DFT results

DFT (PBEsol) run on U2N2Te [I4/mmm, no. 139] finished: E_form = -1.3 eV/atom
r2SCAN meta-GGA run on Ta3HfN6 [P2_1/m, no. 11], neutral Ta monovacancy (VTa) (site 3 of 3), 40-site supercell, all Δμ = 0 relative to the elemental phases finished: ΔEf = 6.7 eV
r2SCAN meta-GGA run on Mg2Sn3GeO6 [Cm] finished: mass density = 4.821 g cm⁻³, mean nearest-neighbour distance = 2.052 Å, unit-cell edge length a = 9.707 Å, lattice parameter b = 5.343 Å, unit-cell parameter c = 8.258 Å, conventional-cell β = 112.7 degrees
DFT-LDA run on cubic TiS2 [Fd-3m], Ta substituting for Ti, 1 in 16 finished: calculated energy gap between occupied and unoccupied states = 0.000 eV
GAM run on β-CrRbCl3 (remark: not the ground state) finished: largest atomic spin magnetic moment = 3.785 μB
r2SCAN meta-GGA run on ZnLa3N [R-3c, no. 167], O substituting for N (ON), 1 of 6 replaced finished: density of states within about 0.4 eV of the Fermi energy = 0.614 states/eV per atom
PET-OMAD-S (machine-learned potential) run on YRh6Si4 [P-6m2], neutral Si vacancy (9-fold site), 33-atom cell, from the pure elements finished: ΔEf = 4.5 eV
r2SCAN+rVV10 run on NiAs-type cobalt monoantimonide(11-20) surface, 5.7 Å slab (remark: doubtful) finished: surface energy per unit area = 1.6 J/m2
DFT (PBEsol) run on BaIrPtGa2 [P4/nmm] finished: density of states within about 0.2 eV of the Fermi energy = 0.438 states/eV per atom
GAM run on SnTiMg2Cu4S2Te6 [Cm, no. 8] finished: average electron effective mass = 0.62 m₀
DFT (PBEsol) run on La3MgO [Pm-3m, no. 221], neutral Mg monovacancy (VMg), 40-atom simulation cell finished: density of states within about 0.4 eV of the Fermi energy = 0.917 states/eV per atom
DFT (PBEsol) run on Ni2PdCo [P4/mmm, no. 123], Zn substituting for Co (ZnCo), 1 of 8 replaced finished: density of states within about 0.4 eV of the Fermi energy = 1.222 states/eV per atom, spin polarization around the Fermi energy = -56.48 %, total magnetic moment per cell = 23.64 μB, largest atomic spin magnetic moment = 1.810 μB
DFT (PBEsol) run on Pd2Nb3(101) surface [I4/mmm, no. 139], 8.3 Å slab finished: surface energy per unit area = 2.5 J/m2
MACE-MPA-0 (machine-learned potential) run on Cu5AgCo(11-20) surface [R3m, no. 160], 3.9 Å slab finished: surface energy per unit area = 1.4 J/m2
r2SCAN meta-GGA run on PdTa4(010) surface [Fmmm, no. 69], 9.0 Å slab finished: density of states within about 0.2 eV of the Fermi energy = 0.955 states/eV per atom
PBEsol+U run on CaCr2O6 [C2/m] finished: largest atomic spin magnetic moment = 1.149 μB